DFT results

| formula | symmetry | system | theory | remark | formation energy [eV per atom] | expt. |
|---|---|---|---|---|---|---|
| Cd4PbS4Se | R3m | - | PET-OMat-S (machine-learned potential) | - | -0.57 | - |
| hexagonal trilithium phosphide | - | - | PBEsol+D3(BJ) | - | -0.75 | - |
| Ge6S5Se | P-3m1 | - | r2SCAN+SOC | - | -0.15 | - |
| GePTe3 | R-3 | - | rMS-RPBEl | doubtful: it includes the strain energy of another functional's geometry | 0.13 | - |
| cadmium silicon diphosphide (CdSiP2) | I-42d | - | PET-OMAD-S (machine-learned potential) | - | -0.21 | formation enthalpy = -108.8 kJ/mol |
| NbRhCo4 | F-43m | - | MS1 | doubtful: it includes the strain energy of another functional's geometry | -0.22 | - |
| Al3P2As | Cm | - | HSE06 | doubtful: it includes the strain energy of another functional's geometry | -0.69 | - |
| Lu2TeSeH2 | P-6m2 | m/n superlattice, m = 1, n = 1 | r2SCAN+D4 | - | -1.41 | - |
| Ta2CrMn2Re | C2/m | - | PET-OMat-S (machine-learned potential) | - | -0.21 | - |
| Ti2Al | P-62m | - | LDA | - | -0.25 | - |
| RbCrTeS | Cm | - | HSE06 | - | -0.92 | - |
| As2TeSeCl2 | P-1 | - | PET-OMat-S+D3(BJ) (machine-learned potential) | - | -0.45 | - |